Calculated properties

Calculations on Fe at the Σ19 (116)[1-10] symmetric tilt grain boundary in bcc Mo (substituting on the most compressed Mo site, one solute atom per 0.61 nm²) with r²SCAN (remark: this method missed its lab check) yield a segregation energy relative to a substitutional site in bulk Mo (negative = favorable segregation) of -1.01 eV.